With DFT (r2SCAN), we obtain for Si occupying an Al site at the coincidence-site-lattice Σ5 (310)[001] symmetric tilt boundary in θ-CuAl2 (substitutional at an Al site 2.3 Å from the GB plane, one solute per 0.91 nm²) (remark: not checked against measurements) a segregation energy E_seg (zero: solute substituting in bulk CuAl2, negative: bound) of 0.02 eV.